Computed values

With r²SCAN, we obtain for Y4CGa2 (I4/mmm) a bulk modulus B of 69 GPa. Calculations on ordered IrGa0.2Al0.8 (P4/mmm) with r²SCAN yield a bulk modulus B of 250 GPa. Calculations on I6MgNaY (P312) with PBEsol yield a bulk modulus B of 15 GPa. With PET-OMat-S (machine-learned potential), we obtain for CHfTi2 (P6_3/mmc) a bulk modulus B of 121 GPa.